First-principles data

## Ga2MoTi3 (Cmmm)
r2SCAN, for the best-conducting or the mean polarisation results
remark: above a zero of ε1 at 0.27 eV that is too damped to count
first plasmon energy E_p (best-conducting or mean polarisation): 18.10 eV

## Os3Te8 (R-3)
r2SCAN+rVV10 results
calculated density: 9.77 g/cm3
E_compound − E_competing phases: 86 meV atom⁻¹
cohesive energy (E_coh): 4.20 eV atom⁻¹
total DOS at the Fermi energy: 0.51 per eV per atom

## Pr2AgSi3 (Imm2)
r²SCAN results
G-modulus: 55 GPa
Young modulus: 138 GPa

## ZnSc3N2 (P63/mmc)
r²SCAN results
largest atomic magnetic moment: 0.03 μ_B
saturation magnetic polarisation J_s: 0.02 T
magnitude of the spin polarization at the Fermi level: 27 %

## VMgB4 (P6/mmm)
r²SCAN results
root mean square Fermi velocity: 5.78 10⁵ m/s
plasma energy along the a direction: 4.05 eV
plasma frequency for light polarized along b: 4.05 eV
plasma frequency ω_p along c: 3.07 eV

## Ti4LaSr2NaO12 (P-42m)
MPB, on r2SCAN with the gap of HSE06 results
min. wavelength for anomalous dispersion (negative β_2) in a waveguide: 684 nm

## NbTaN (P4/nmm)
r²SCAN results
calculated density: 12.17 g/cm3
E_compound − E_competing phases: 225 meV atom⁻¹
cohesive energy (E_coh): 7.21 eV atom⁻¹
total DOS at the Fermi energy: 0.51 per eV per atom

## Cu3Y4Sb8 (P-4m2), spin-restricted
r2SCAN+rVV10 results
calculated density: 7.12 g/cm3
cohesive energy (E_coh): 4.23 eV atom⁻¹
total DOS at the Fermi energy: 0.257 per eV per atom